First-principles data

With r²SCAN+rVV10, we obtain for an antiparallel bilayer of HfS2 midway between AbC AcB and AbC BaC stacking (at +4% biaxial strain, sites lettered from the bottom, anions in capitals) (remark: not checked against measurements) an energy difference relative to the AbC AcB stacking configuration of 13.17 meV per unit cell and a d_int (distance between the layers' facing atomic planes) of 3.185 Å.
Calculations on RuH(PF3)2(a) → Ru(PF3)2(a) + H(a) on the Ru(0001) facet with harmonic transition-state theory on RPBE//rev-vdW-DF2 (remark: a bond is so stretched that an adsorbate may be little more than its pieces; a ligand is bound by another atom than usual) yield a log10 of the forward rate coefficient in s⁻¹ at 200 °C of 11.5, a log10 of the forward rate coefficient in s⁻¹ at 300 °C of 11.8 and a log10 of the forward rate coefficient in s⁻¹ at 400 °C of 12.0.
With ωB97M-V//ωB97X-D3(BJ), we obtain for the gas-phase dissociative electron attachment e⁻ + IrI(CO)2 → Ir(CO)2 + I⁻ (remark: not checked against measurements) an Eth (thermochemical, 0 K) of -0.37 eV.
Calculations on a 5-layer stack of WSe2 in AbA BcB CbC BcB AbA stacking (site letters run upward through the stack, cations lowercase and anions uppercase) with r²SCAN+rVV10 (remark: not checked against measurements) yield a binding energy per interface between layers of 22.21 meV/Å^2, an electrostatic potential step Δφ across the slab (vacuum above minus below) of 0.0 mV and a vertical 2D polarization (up is positive) of 0.000 pC/m.
Calculations on gas-phase SiH2Cl2 activation by RhCl(PF3)2 through oxidative addition to yield RhH(SiHCl2)Cl(PF3)2 with ωB97X-D3(BJ) yield a 298 K reaction entropy at 1 bar of -171.8 J/(mol K) and a vibrational zero-point term in ΔrH of 2.5 kJ mol⁻¹.
With PBEsol on r²SCAN+rVV10 geometries, we obtain for an unsupported (001) nanosheet comprising 6 cationic layers of t-Hf0.5Zr0.5O2 (P42/nmc) (3.6 x 3.6 x 5.2 Å reference cell for hkl, interleaved Hf and Zr planes, top and bottom surfaces each with 4 H2O adsorbed per 26 Å² cell) (remark: not checked against measurements; the film left that phase as it relaxed, and what it became depends on the search; some molecules are loosely bound and turn easily; sensitive to the arrangement of H) an absolute difference in E_vac between the top and bottom surfaces of 0.00 eV.
Calculations on Cl on O's site in amorphous In-Ga-Zn oxide (In:Ga:Zn = 2:1:1) (charge -1, as a chloride ion, with two electrons trapped near it, with Cl bonded to Ga at 2.52 Å, Zn at 2.52 Å, In at 2.57 Å) with DFT (r2SCAN) (remark: a learned potential made the glass) yield a highest harmonic wavenumber of the defect with the host atoms frozen of 225 1/cm and a q_Bader of that Cl of -0.66 e.
With transition-state theory on HSE06-D3(BJ)//r²SCAN+rVV10, we obtain for the reaction O-H* + Ru(tmm)(CO)3 → O-Ru(CO)3(tmm·H)* (Ru(tmm)(CO)3 = tricarbonyl(trimethylenemethane)ruthenium) at a full inhibitor layer of aniline (bound by aniline + OH* → C6H6N* + H2O; 4.2 per nm²), less one molecule per cell, on amorphous HfO2 with 6.7 OH/nm² (10 Pa gas pressure, 1.19 nm² cell) (remark: not checked against measurements; one patch of a glass that a learned potential made; the product can fall back, so it assumes a further step that takes 1 s; with estimated vibrations) a log10 of net reaction events per site per second at 150 °C, disregarding competing reactions of -33.4, a log10 of net reaction events per site per second at 250 °C, disregarding competing reactions of -28.1 and a log10 of net reaction events per site per second at 350 °C, disregarding competing reactions of -25.8.
Calculations on a Zn atom (with a share of the trapped electrons; neighbours O at 1.96, 2.01 and 2.10 Å; nearest metal In at 2.75 Å; 1.94 Å from the defect) at an O vacancy holding one H (charge -1; as H on metal; the missing O was bonded to 2 In and 2 Zn; nearest metals In at 1.7 Å, Zn at 1.9 Å, Zn at 2.0 Å, Zn at 2.6 Å and Zn at 3.3 Å) in non-crystalline In–Ga–Zn oxide with [In]:[Ga]:[Zn] = 1:1:2 with HSE06 ΔSCF on r²SCAN geometries (remark: not checked against measurements; a learned potential made the glass; it may ionize in a larger cell; metals trap two of the electrons, and in HSE06 such forms are almost never as stable as charge +1; includes a lasting rearrangement of the glass; without the cell's charged background, about 0.2 eV higher per unit of positive charge) yield a Zn 2p core-level binding energy shift relative to the Zn average in the defect-free film of -0.24 eV.
Calculations on a free-standing 1.69 nm diameter [110] nanowire of Ir in Fm-3m (43 atoms per repeat, 300 K, current along the wire) with PBEsol on rescaled r²SCAN geometries (remark: not checked against measurements; the k-mesh may miscount a channel) yield a ballistic conductance at E − EF = -0.2 eV of 46.9 G₀, a ballistic conductance at E − EF = -0.1 eV of 43.6 G₀, a ballistic conductance at E − EF = +0.1 eV of 44.2 G₀ and a ballistic conductance at E − EF = +0.2 eV of 41.4 G₀.
Calculations on BaSb3 in C2/m (DFT structure at the r2SCAN level, a axis longest and c shortest) with r²SCAN + Boltzmann transport with a constant mean free path (remark: this method missed its lab check; without dispersion, so weakly bound layers or chains may lie too far apart; the mean Hall coefficient's sign depends on the scattering that is assumed; the bands' parts of the mean Hall coefficient nearly cancel, so unequal scattering could change even its sign; so anisotropic that a polycrystal's value can lie far from the mean) yield a direction-averaged ordinary low-field Hall coefficient RH at 295 K (negative for electrons) of -23.4 ×10⁻¹⁰ m³/C.
With r²SCAN on r²SCAN+rVV10 geometries, we obtain for an F atom (bonded to Zr; one of 4 alike) of gaseous zirconium tetrafluoride (ZrF4) (single molecule in vacuum) a Bader charge on F in the ground state of -0.68 e and a Bader charge of F with the core hole (hole charge included) of 0.06 e.
Calculations on the point defect Y_Ge in hexagonal germanium oxide with hybrid DFT (HSE06) (remark: the host's gap may be too narrow; not checked against measurements) yield an E(+/−) - E_VBM of 1.99 eV and an E_CBM - E(+/−) of 3.87 eV.
With r²SCAN+rVV10, we obtain for the 180° domain boundary on (11-20) in wurtzite AlN (inversion domain boundary of armchair type, -2% equibiaxial strain ⊥ c) (remark: not checked against measurements; small changes of the gap are unreliable) a calculated VBM–CBM gap (of a single domain, on the supercell's k-mesh) of 5.3 eV, a calculated VBM–CBM gap (with the walls, on the supercell's k-mesh) of 5.2 eV, a VBM energy measured from the VBM of a single domain of 0.08 eV and a conduction-band edge shift relative to a single domain of -0.01 eV.
With DFT-LDA, we obtain for the perovskite polymorph of BaTiO3 (SG R3m, σij = 0, pseudocubic a ≤ b ≤ c) (remark: the same calculation in r2SCAN+rVV10 missed its lab check; the cell is polar, so this may be a frozen ferroelectric's response) a soft phonon frequency for polarization along a of 157 1/cm, a soft phonon frequency for polarization along b of 157 1/cm, a c-axis soft-mode frequency of 157 1/cm, a proportion of the ionic dielectric response along a arising from the soft phonon of 0.18, a fractional soft-mode contribution to ε_ion along b of 0.18 and a relative weight of the soft mode in the phonon part of the permittivity (E ∥ c) of 0.78.
With rev-vdW-DF2, we obtain for Rh(111) with adsorbed P2 (remark: this method missed its lab check; a pose with a barely broken bond is lower; some starts fell apart, so it may be short-lived) a formation energy relative to PH3(g) and H2(g) of -3.57 eV.